Calculated properties

gas-phase dissociation MoO(NMe2)2⁺ → MoO(NMe2) + NMe2⁺ (rearranged)
functional: ωB97M-V//ωB97X-D3(BJ)
remark: not checked against measurements
fragmentation energy at 0 K: 2.69 eV

solute Au at a Σ = 3 (110) twist boundary in BCC Mo, 0.84 nm² per solute atom
functional: r²SCAN
remark: only its sign was checked against measurements
Rice-Wang change in work of separation per solute atom, solute left in its as-cleaved position (negative if embrittling): -1.26 eV
Δ(2γ_int), solute left at its as-cleaved site: -0.24 J/m2

clean (0001) surface of cobalt, surface Co atom (bonded to 9 Co, and to Ti of the adsorbate; 0.1 Å below the adsorbate-free surface's top heavy atom) beside the adsorbed product of the step TiCl4 → TiCl3* + Cl*, θ = 1.19 nm⁻²
functional: r²SCAN+rVV10
remark: the product may have lower forms
minimum Co–Co bond length: 2.33 Å
d$_{max}$(Co–Co): 2.49 Å
length of the Co-Ti bond to the adsorbed species: 2.14 Å

reaction Rh(cod)(Cp)* → Rh(cyclo[CCH2CH2CHCHCH2CH2CH])(Cp)* + H* on Rh(211) precovered with 1.1 (Cp) per nm², 1.78 nm² cell, cod: 1,5-cyclooctadiene
functional: harmonic transition-state theory on optB88-vdW//rev-vdW-DF2
remark: the same calculation in rev-vdW-DF2 missed its lab check on clean surfaces' barriers; may be too fast, as any rise to the separated fragments isn't counted
base-10 logarithm of the reaction probability per incident gas molecule at 300 °C, if not blocked by the layer: 0.0

sinoite (Si$_2$N$_2$O), diffusion of interstitial Cr, path: the lowest for long-range travel along one line, charge +1
functional: r²SCAN
remark: not checked against measurements
migration barrier: 0.33 eV
pressure derivative of the migration barrier, dE_m/dP: 6.1 Å^3

α-cristobalite SiO$_2$(101) slab bearing 4.9 single silanols (≡Si-OH) per square nanometer of surface, band of the Si-O stretch of OH bonded to Hf and Si (one mode per cell) at the reacting site before the step O-Hf(NEtMe)(OH)2* + H2O → O-Hf(OH)3* + HNEtMe (earlier: Hf(NEtMe)4 binds at O-H and loses NEtMe as HNEtMe, then H2O replaces the grafted group's NEtMe with OH, releasing HNEtMe (twice)), simulation cell of 1.6 nm²
functional: PBEsol
remark: not checked against measurements; rough, from few k-points
total in-plane IR intensity per cell (both components added): 190 km/mol

InN:Se (P6₃mc) with [Se] = 8.9×10²⁰ cm⁻³ (2.78% of N sites), periodic dopants in the neutral charge state, lattice vectors of the r2SCAN-relaxed undoped host, spin-orbit effects omitted
functional: r²SCAN
remark: not checked against measurements
carrier group velocity at the Fermi surface divided by that of the pristine host band, corrected for the array's zone folding: 1
retained spectral weight (unfolded band, Fermi surface): 97 %
fraction of the band's weight on selenium at the Fermi surface: 1.0 %
pre-doping band weight on the replaced atom at E$_F$: 1.7 %

SrNbO$_3$/t-KNbO$_3$ (P4mm)/SrNbO$_3$ (001) junction with NbO$_2$-terminated electrodes at zero bias (short circuit), 17 cation planes thick, ending in KO, cubic perovskite SrNbO3 strained to fit the film, started as one domain, polarity named as it started, planes counted from the interface that the polarization points away from
functional: r²SCAN+rVV10
remark: not checked against measurements; the film split into two opposed domains, so its polarization and field are only means
local cation–anion polar displacement normal to the interface at cation plane 7: 0.07 Å
local cation–anion polar displacement normal to the interface at cation plane 8: 0.08 Å
local cation–anion polar displacement normal to the interface at cation plane 9: 0.03 Å
local cation–anion polar displacement normal to the interface at cation plane 10: 0.00 Å
local cation–anion polar displacement normal to the interface at cation plane 11: -0.03 Å
local cation–anion polar displacement normal to the interface at cation plane 12: -0.08 Å

Mo2C [Pbcn], Au on Mo's site, rich limits set by the pure elements or spontaneous vacancies, ignoring other compounds
functional: RPBE on r²SCAN geometries
remark: not checked against measurements
Au impurity formation energy in the Mo-rich limit, referenced to bulk Au: 2.89 eV
Au impurity formation energy in the C-rich limit, referenced to bulk Au: 2.62 eV

c-Si, $\mathrm{Pt_{Si}}$–$\mathrm{Sb_{Si}}$ complex, net magnetization 1 μB (q = 0), 0 μB (q = -1)
functional: HSE06
remark: the spin is unsure
ΔQ (0/-1): 4.13 amu^½ Å
largest shift in atomic position between the relaxed 0 and -1 charge states: 0.21 Å

gaseous Mo(CO)3(PF3), name: tricarbonyl(trifluorophosphine)molybdenum
functional: G0W0@ωB97X-D3(BJ)//ωB97X-D3(BJ)
remark: not checked against measurements
electron binding energy of occupied level 13, numbered downward from the highest with degenerate levels taken together: 18.3 eV
electron binding energy of occupied level 14, numbered downward from the highest with degenerate levels taken together: 18.6 eV
electron binding energy of occupied level 15, numbered downward from the highest with degenerate levels taken together: 19.1 eV
electron binding energy of occupied level 16, numbered downward from the highest with degenerate levels taken together: 19.3 eV
electron binding energy of occupied level 17, numbered downward from the highest with degenerate levels taken together: 22.4 eV
electron binding energy of occupied level 18, numbered downward from the highest with degenerate levels taken together: 33.8 eV

clean monoclinic HfO$_2$(-111) slab, surface Hf atom (bonded to 6 O, and to S of the adsorbate; 1.1 Å below the adsorbate-free surface's top heavy atom) beside intact adsorbed MeSH, θ = 0.76 nm⁻²
functional: PBEsol ΔSCF on r²SCAN+rVV10 geometries
remark: its lab check passed, but had no case like this; its calibration, in a metal, may not carry over; at best metastable, as a reacted form is lower; less sure for a transition metal in a compound
Hf 4f7/2 binding energy (referenced to the vacuum level of the adsorbate-free surface, calibrated to one measured line): 21.38 eV

CH$_3$N(CH$_2$)CH$_2$* → CH$_3$N(CH)CH$_2$* + H* on the Al-terminated NiAl(100) surface
functional: optB88-vdW//rev-vdW-DF2
remark: not checked against measurements
energy change of the surface reaction, each species adsorbed on its own: -0.10 eV

gas-phase reaction SiH$_3$N(CH$_3$)$_2$ + H$_2$O$_2$ → SiH$_2$(N(CH$_3$)$_2$)(OOH) + H$_2$
functional: PW6B95-D3(BJ)//ωB97X-D3(BJ)
remark: the same calculation in ωB97M-V missed its lab check on activation energies
enthalpy barrier at 298 K with respect to the free reactants on the singlet potential energy surface: 125.3 kJ/mol

reaction Co(Me-amd)2(g) → Co(s) + 7/2 C(s) + 2 N2(g) + 9/2 CH4(g), Me-amd: N,N'-dimethylacetamidinate
functional: rev-vdW-DF2
remark: this method missed its lab check, putting depositions too far uphill
reaction energy from total electronic energies: -3.82 eV
free energy of reaction, ΔG$_r$, at 200 °C and a partial pressure of 1 bar for each gas: -7.50 eV
free energy of reaction, ΔG$_r$, at 300 °C and a partial pressure of 1 bar for each gas: -8.17 eV
free energy of reaction, ΔG$_r$, at 400 °C and a partial pressure of 1 bar for each gas: -8.82 eV

clean (010)-oriented β-Ga$_2$O$_3$ slab, reaction GaCl3(N2H4)2* + 3 H* (on O) → Ga vacancy holding 3 H + GaCl3(N2H4)2(g) at a top Ga atom (originally bonded to 3 O), cell area 1.37 nm²
functional: HSE06-D3(BJ)//r²SCAN+rVV10
remark: not checked against measurements; a state may be metastable; the surface is metastable, as it has a lower form
E$_{des}$ of the etch product: 4.20 eV

zinc-blende GaAs, $\mathrm{Pt_{i}}$ defect, minimum-energy configuration at every charge state
functional: HSE06
ΔE$_f$ (q = 0) at a hydrostatic volume change ΔV/V$_0$ = -1.5%: 116 meV
ΔE$_f$ (q = 0) at a hydrostatic volume change ΔV/V$_0$ = +1.5%: -110 meV
E$_f$(ε) − E$_f$(0) for charge state q = 0, biaxial strain ε = -2% in the (001) plane, most favorable orientation: 173 meV
E$_f$(ε) − E$_f$(0) for charge state q = 0, biaxial strain ε = +2% in the (001) plane, most favorable orientation: -168 meV
formation enthalpy change of the defect in charge state 0 with uniaxial loading along [110] to -1% strain, preferred orientation: 42 meV
formation enthalpy change of the defect in charge state 0 with uniaxial loading along [110] to +1% strain, preferred orientation: -47 meV

O2 Ti1 [I4$_1$/amd, tetragonal], anatase structure, shear on the (010) plane along [100], all other stress components relaxed
functional: r²SCAN
length of the most stretched Ti–O bond at 0% shear strain: 1.933 Å
length of the most stretched Ti–O bond at 1.4% shear strain: 1.933 Å
length of the most stretched Ti–O bond at 3.5% shear strain: 1.933 Å
length of the most stretched Ti–O bond at 7% shear strain: 1.936 Å
length of the most stretched Ti–O bond at 10.5% shear strain: 1.941 Å
length of the most stretched Ti–O bond at 14% shear strain: 1.948 Å

reaction Ir(CH2CHCHCH2)(Cp)* → Ir(CH2CHCHCH2)* + (Cp)* on Ir(211) precovered with 7.7 NH per nm², A = 1.82 nm²
functional: optB88-vdW//rev-vdW-DF2
remark: the same calculation in rev-vdW-DF2 missed its lab check on clean surfaces' barriers; the clean surface was searched harder than the layer; the clean surface's value is doubtful
transition-state energy relative to that on the clean surface, both referenced to the gas phase: 3.69 eV

Nb in place of one Ti atom 5.1 Å below the Si/Ti-terminated TiSi(210) surface, axes b < c < a
functional: BEEF-vdW on rescaled rev-vdW-DF2 geometries
remark: the same calculation in rev-vdW-DF2 missed its lab check on pure metals
E$_f$(Nb_Ti) with respect to solid Nb and Ti: 0.21 eV

single chromium adatom at an A-type step, with its square microfacet, on Al(111)
functional: transition-state theory on r²SCAN+rVV10
remark: this method missed its lab check on barriers
step-down hop rate per path at 25 °C: 1.9e+06 s⁻¹
step-down hop rate per path at 100 °C: 3.2e+07 s⁻¹
step-down hop rate per path at 250 °C: 8.1e+08 s⁻¹
step-down hop rate per path at 400 °C: 4.8e+09 s⁻¹

zinc-blende CdTe [F-43m, cubic], $\mathrm{Cl_{Te}}$ defect, minimum-energy configuration at every charge state
functional: HSE06
remark: it may have changed its form; not checked against measurements
ΔE$_{form}$ at ε$_{vol}$ = +1.5% (hydrostatic), q = +1, E$_F$ at VBM: -28 meV
E$_{form}$(ε = -1%) − E$_{form}$(ε = 0), uniaxial σ ∥ [110], q = +1, E$_F$ = E$_V$, lowest-energy orientation: 26 meV
E$_{form}$(ε = +1%) − E$_{form}$(ε = 0), uniaxial σ ∥ [110], q = +1, E$_F$ = E$_V$, lowest-energy orientation: 2 meV

amorphous InGaZnO$_4$ slab bearing 6.9 OH per square nanometer of surface, band of the bend of OH bonded to Ga and In (mixed with the bend of OH bonded to two Zn; the 3rd highest in wavenumber of 3 such; one mode per cell) at the reacting site after the step O-H* + AlMe3 → O-AlMe2* + CH4, simulation cell of 1.2 nm²
functional: rev-vdW-DF2
remark: not checked against measurements; one small patch, and a learned potential made the glass; the product may have lower forms
IR intensity per cell with the field normal to the surface: 0.1 km/mol

gaseous Co(C2Me2)(CO)2(NO), name: (2-butyne)dicarbonyl(nitrosyl)cobalt
functional: PBE0-D3(BJ)//ωB97X-D3(BJ)
remark: not checked against measurements
vertical ionisation energy (VIE): 7.36 eV
adiabatic ionization energy: 6.82 eV
adiabatic electron affinity: 0.95 eV